{"compound": "ordered NiSn0.25Si0.75", "space_group": "Pmm2", "method": "r2SCAN", "remark": "doubtful: the k-mesh, or the interpolation on it, may be too coarse", "length of lattice vector a [Å]": 3.338, "lattice constant b [Å]": 6.270}
{"compound": "Mg2BeCd2Te5", "space_group": "Cm", "method": "r2SCAN", "length of lattice vector a [Å]": 7.749, "lattice constant b [Å]": 4.474, "cell parameter along the c axis [Å]": 18.69}
{"compound": "yttrium tantalate (YTaO4)", "space_group": "P21", "method": "PBEsol", "length of lattice vector a [Å]": 5.134, "lattice constant b [Å]": 5.176, "cell parameter along the c axis [Å]": 5.337, "ρ_calc [g/cm3]": 7.889, "average nearest-neighbor distance [Å]": 2.033, "lattice parameter β (conventional cell) [deg]": 97.64, "measured": "YTaO4 (phase not stated): density = 7.5 g/cm³ (Nb-activated phosphor)"}
{"compound": "V2Si3C5", "space_group": "P3m1", "system": "Ga substituting for Si (site 2 of 3), 1 in 12", "method": "PBE", "length of lattice vector a [Å]": 3.137, "cell parameter along the c axis [Å]": 12.94, "avg. dopant–NN distance (4 neighbors) [Å]": 2.019, "ΔV/V (per-atom volumes) [%]": 0.913}